compound	symmetry	system	method	result
Y₅Bi₄S	I4/m, #87	neutral V_Y (next to 4 Bi and 2 S), 30-atom supercell, referenced to the pure elements	r²SCAN	formation energy E_f 2.28 eV
MnAl6	Cmcm	Fe substituting for Mn, 1 in 4	rev-vdW-DF2	electronic DOS in a window of about ±0.4 eV centered on the Fermi energy 0.306 states/eV per atom
Mg₃RuRh₂Sn₃	P-62m, #189	-	r²SCAN	heat of formation -0.37 eV/atom
CaMg₂InO	P4/mmm, #123	-	r²SCAN	mean atomic volume 18.6 Å³/atom
Ru₄Ir	R-3m, #166	(10-11) face, t_film = 9.2 Å	BEEF-vdW	workfunction 4.81 eV
Ca2CdAs2	Cmc21	(010) surface, 16.2 Å film	GAM	E_vac − E_VBM 3.24 eV
Ag₂Cu₇	C2/m, #12	(100) face, t_film = 20.8 Å	PBEsol	surface energy 1.51 J/m²
Ta₃Ni₂	I4/mmm, #139	(110) face, t_film = 8.9 Å	PBEsol	surface energy 2.63 J/m²